Computed values

compound & symmetry & system & method & remark & result \\
\hline
Ba2LiScO4 & P4/mmm & -1% biaxial strain in the (001) plane & rigid-ion Morse (force field) & - & energy relative to the unstrained cell 1.672 meV/atom; mean in-plane stress, positive in tension -1.510 GPa \\
rhombohedral La2Au4GaSb & #166 & +2.4% biaxial strain in the (10-10) plane & PET-MAD-S 1.6 (machine-learned potential) & - & volume 23 Å³/atom \\
rhombohedral In5PAs2Sb2 & #160 & at 1 GPa & PBE & - & change in volume -2.110 % \\
tetragonal CuSbBiS & #129 & at 3 GPa & r2SCAN & - & lattice constant a 4.499 Å; lattice constant c 8.690 Å; density 8.050 g/cm³; mean distance to the nearest neighbour 2.673 Å; mean distance from the Cu site to its 4 nearest neighbours 2.683 Å \\
CoPS4 & - & ultrathin sheet & PBEsol & - & electron affinity 4.9 eV \\
orthorhombic GaB3N4 & #44 & at 3 GPa & r²SCAN+D3(BJ) & doubtful & hole mass (harmonic mean over directions) 0.741 m_e \\
orthorhombic Sn2SiGeO8 & #44 & - & LDA & - & computed smallest direct gap 1.730 eV \\
KBiHf2O6 & I-42m & - & PBEsol & - & electron effective mass 0.46 m_e \\